First-principles data

At the DFT (LDA) level, a (001) slab of CdSn₄Se₅ (about 15 Å thick ({100} on the underlying cubic axes)) shows a work function φ of 4.51 eV.
According to rVV10, a 2D sheet of trigonal TaSeTe in P3m1 (2 layers) (remark: doubtful) has a work function φ of 4.85 eV.
At the SOGGA level, a (001) slab of TiZnBi (about 14 Å thick ({001} on the underlying tetragonal axes), with Sb for the outermost Bi) shows a work function φ of 4.36 eV.
According to hybrid DFT (HSE06), the (10-11) surface of MgZr2 in C2/m (13.7 Å film) has a work function φ of 3.74 eV.
At the DFT-PBEsol level, a (001) slab of ZrTiSn (about 8 Å thick (on the ordered crystal's own axes)) shows a work function φ of 3.57 eV.
According to DFT-PBEsol, the (110) surface of orthorhombic Y₂AgSe in Cmcm (3.9 Å film) has a work function φ of 2.98 eV.
According to EV93, the (110) surface of tetragonal Y₄AgAl₃ in P4/mmm (7.5 Å film) has a work function φ of 3.19 eV.
At the DFT (r2SCAN) level, the (100) surface of orthorhombic VIr₅ in Cmmm (7.6 Å film) shows a work function φ of 5.24 eV.
According to HISS, the (10-11) surface of rhombohedral FeNi₆ in R-3 (4.1 Å film) has a work function φ of 3.93 eV.
According to DFT-PBEsol, the (110) surface of Sr3Mg2 in P4/mmm (11.8 Å film) has a work function φ of 2.79 eV.
At the DFT (LDA) level, a sheet of HfSeTe in Cm (2 layers) shows a work function φ of 5.09 eV.
According to mBEEF, the (100) surface of orthorhombic Au₂Zn₃ in Fdd2 (9.2 Å film) has a work function φ of 4.84 eV.
According to HSE03, a (100) slab of YMn₂GeSi (about 8 Å thick, with Re for the outermost Mn) has a work function φ of 4.39 eV.
According to DFT-PBEsol, the (010) surface of monoclinic MgIrP in P2₁/c (5.2 Å film) has a work function φ of 4.51 eV.
At the hybrid DFT (HSE06) level, the (100) surface of Ti4N3 in I4/mmm (8.4 Å film) shows a work function φ of 2.73 eV.
According to DFT-PBEsol, the (100) surface of monoclinic Ir₂Ni₈Zn in C2/m (12.2 Å film) has a work function φ of 4.94 eV.
At the TASK level, the (100) surface of orthorhombic BaLaSi₂ in Cmcm (11.4 Å film) shows a work function φ of 2.63 eV.
According to vdW-DF-cx, the (110) surface of TaCo4Al5 in P4/mmm (8.0 Å film) has a work function φ of 4.79 eV.
At the DFT-PBEsol level, the (110) surface of VMnFeGa in F-43m (6.0 Å film) (remark: doubtful) shows a work function φ of 4.87 eV.
At the DFT (r2SCAN) level, the (10-10) surface of rhombohedral Sc₄Rh₂CuZn in R-3m (6.6 Å film) shows a work function φ of 3.40 eV.
At the hybrid DFT (HSE06) level, a (11-20) slab of YHfP₂ (about 8 Å thick (on the ordered crystal's own axes), with Lu for the outermost Y) shows a work function φ of 3.78 eV.
At the hybrid DFT (HSE06) level, the (010) surface of rhombohedral ordered AlAs₀.₅Sb₀.₅ in R-3m (9.5 Å film) shows a work function φ of 4.28 eV.
According to r²SCAN+SOC, the (110) surface of tetragonal ordered Hf₀.₂Zr₀.₈C in I4/mmm (4.7 Å film) has a work function φ of 2.98 eV.
At the hybrid DFT (HSE06) level, the (110) surface of tetragonal BaAu₂ in I4₁/amd (9.4 Å film) shows a work function φ of 2.63 eV.
At the r²SCAN+rVV10+SOC level, the (110) surface of monoclinic BaPt₂Sb₂ in C2/m (9.5 Å film) shows a work function φ of 3.85 eV.
At the DFT-PBEsol level, the (110) surface of tetragonal Ti₅Ru₄Zn in P4/mmm (8.6 Å film) shows a work function φ of 4.58 eV.
At the DFT-PBEsol level, a (110) film of Hf2Au3 (about 7 Å thick) shows a work function φ of 4.41 eV.
According to r²SCAN+SOC, the (10-10) surface of hexagonal NbMoSi in P-62m (17.9 Å film) has a work function φ of 4.33 eV.
At the r²SCAN+D3(BJ) level, the (010) surface of Sn3Si6C in Imm2 (5.9 Å film) (remark: doubtful) shows a work function φ of 4.68 eV.
According to DFT-PBEsol, the (001) surface of orthorhombic Pd₈AuSn₂ in Immm (6.0 Å film) has a work function φ of 4.97 eV.
At the MS1 level, the (001) surface of tetragonal CoPt in P4/nmm (14.4 Å film) shows a work function φ of 5.59 eV.
According to DFT-PBEsol, the (100) surface of Ni3Sb in I4/mmm (9.2 Å film) has a work function φ of 4.74 eV.